HSE06 gives WC-type NbN [P-6m2] (+3% shear strain between [11-20] and [1-100]) a density of states within about 0.2 eV of the Fermi energy of 0.026 states/eV per atom.
SevenNet-0 (machine-learned potential) predicts that Cu7Cd [No. 225] has a longitudinal sound speed in the polycrystalline material of 4.122 km s⁻¹, a transverse wave speed cT in a polycrystalline solid of 1.784 km s⁻¹ and a θD from elastic constants of 255.5 K.
PBEsol predicts that Pd2CdAuZn [No. 63] has a density of states within about 0.2 eV of the Fermi energy of 0.280 states/eV per atom, a GH of 47.91 GPa, a Hill-averaged Young's modulus of 129.9 GPa, a Hill-averaged Poisson ratio of 0.356, a longitudinal sound speed in the polycrystalline material of 4.125 km s⁻¹ and a transverse wave speed cT in a polycrystalline solid of 1.953 km s⁻¹.
r2SCAN predicts that ordered Mg1.5Cd0.5Hf2Co3 [No. 6] has a density of states within about 0.4 eV of the Fermi energy of 0.769 states/eV per atom.
rev-vdW-DF2 predicts that Bi2TeI [No. 166] ((0001) biaxial strain, ε = -0.8%) has a strain energy Es of 0.634 meV/atom and an average in-plane stress (tensile positive) of -0.344 GPa.
PBEsol predicts that ordered Mg0.25Cd0.5Zn0.25Te [No. 111] has a directionally averaged hole effective mass (harmonic mean) of 0.222 m_0, a GH of 15.33 GPa, a Hill-averaged Young's modulus of 41.01 GPa, an elastic stiffness coefficient c11 of 55.51 GPa and an elastic stiffness coefficient c12 of 35.91 GPa.
Stillinger-Weber (force field) gives Hg6S4SeTe [No. 8] a lowest q = 0 optical phonon frequency ν_opt (minus sign if imaginary) of 39.49 cm⁻¹.
PET-OMat-S (machine-learned potential) gives KCoO2 [No. 194] an elastic stiffness coefficient c44 of 49.88 GPa, a Hill-averaged Poisson ratio of 0.255, a longitudinal sound speed in the polycrystalline material of 6.768 km s⁻¹, a transverse wave speed cT in a polycrystalline solid of 3.881 km s⁻¹ and a θD from elastic constants of 570.4 K.